## monoclinic Ag₂CO₃, under biaxial strain of +1.5% in the (010) plane
r2SCAN results
softest optical mode frequency at q = 0 (negative if unstable): 12.66 cm^-1

## ZnMgGe₂O₆ [R3]
PBEsol results
vt (polycrystal): 3.820 km/s
Debye temperature from elastic constants: 592.5 K

## Al₆PdSc₂ [P3̄m1], lattice parameters set to Y₂PdAl₆ values
HSE06 results
DOS within ~0.2 eV of EF: 0.409 states/eV per atom

## KGeSb [P3m1]
HSE06 results
formation energy from the elements: -0.27 eV per atom

## K₃BrCl₂F₆ [C2/m]
RS-DDH results
theoretical bandgap energy: 7.68 eV

## Ga3Al2P2Bi3 [R3m]
HSE12s+SOC results
theoretical bandgap energy: 0.00 eV

## Rh₇Ti [Fm3̄m]
GFN1-xTB (tight binding) results
softest optical mode frequency at q = 0 (negative if unstable): 103.4 cm^-1

## Ti₃Ge [Pm3̄m]
PBEsol results
average volume per atom: 15.5 Å3/atom

## Mg₂CdS₂Se [R3m]
PBEsol results
softest optical mode frequency at q = 0 (negative if unstable): 43.47 cm^-1
average high-frequency dielectric constant: 5.085
long-wavelength index of refraction (isotropic average): 2.255

## Sc₂S₃ [C2/m], -2.25% uniaxial deformation along [010]
HSE06 results
theoretical bandgap energy: 2.01 eV
experiment: unstrained Sc2S3 (Fddd): band gap = 2.8 eV

## ZnPbMg₂Se₄ [I4̄2m], lattice parameters set to Mg₂HgZnSe₄ values
HSE06 results
average distance from each atom to its closest neighbor: 2.503 Å
avg. NN distance at the Pb site (4 neighbors): 2.869 Å

## ZnTiO3 [P-1], +2% biaxial strain in the (001) plane, other dimensions held
SevenNet-0 (machine-learned potential) results
ΔE vs. the undeformed cell: 6.020 meV/atom
average in-plane stress (tensile positive): 3.205 GPa

## Fe₃Ti₂Y [P4/mmm]
PET-OMat-S (machine-learned potential) results
formation energy from the elements: -0.15 eV per atom

## AuSn2 [R-3m], +1.5% shear strain between [11-20] and [0001]
SOGGA results
softest optical mode frequency at q = 0 (negative if unstable): 102.8 cm^-1

## In₂ScLaO₆ [R3̄], -1.6% uniaxial deformation along [112̄0]
PBEsol results
softest optical mode frequency at q = 0 (negative if unstable): 103.5 cm^-1
average high-frequency dielectric constant: 4.247
long-wavelength index of refraction (isotropic average): 2.061

## AlInSb₂ [R3m], -0.8% uniaxial deformation along [112̄0]
PBEsol results
average volume per atom: 31.7 Å3/atom